Within HSE06, substitutional vanadium in diamond-cubic Ge [Fd-3m, #227] (at the measured lattice, charge -1, spin 1, about Td symmetry, nucleus: V with 4 Ge at 2.46 to 2.47 Å, part of the defect and with the most spin) (remark: transition-metal guests' couplings missed their lab check; the orbital term is left out, and may be large) is found to have a smallest-magnitude principal value of the ⁵¹V hyperfine tensor of -40.1 MHz, a middle ⁵¹V HFC tensor eigenvalue (sorted by absolute value) of -40.1 MHz, an A(⁵¹V) principal value (largest in magnitude) of -40.1 MHz and a core-electron contribution to the ⁵¹V Fermi contact coupling of -279 MHz.
Within HSE06, a pair made of beryllium replacing silicon and vanadium replacing silicon in 4H-SiC (4H polytype, charge 0, spin 1/2, on the hexagonal site of Si and the quasi-cubic site of Si, about C1 symmetry, nucleus: V with 4 C at 1.85 to 1.97 Å, part of the defect, 4.45 Å from the atom with the most spin) (remark: transition-metal guests' couplings missed their lab check) is found to have a smallest-magnitude principal value of the ⁵¹V hyperfine tensor of -0.91 MHz, a middle ⁵¹V HFC tensor eigenvalue (sorted by absolute value) of -2.87 MHz, an A(⁵¹V) principal value (largest in magnitude) of 3.21 MHz and a core-electron contribution to the ⁵¹V Fermi contact coupling of -2.40 MHz.